Si(001)-(2×1):H surface, apart from the reacting sites, reaction SiH2* → Si* + H2(g) (elimination from an adsorbed fragment; the group's H leaves with one of its own H atoms) bridging neighbouring atoms of two dimers in one row (Si and Si), 2.36 nm² cell by transition-state theory on RPBE//r2SCAN+rVV10 (remark: not checked against measurements) => log10(k/s⁻¹) at 400 °C 0.2, log10(k/s⁻¹) at 600 °C 3.3, log10(k/s⁻¹) at 800 °C 5.2, log10(k/s⁻¹) at 1000 °C 6.6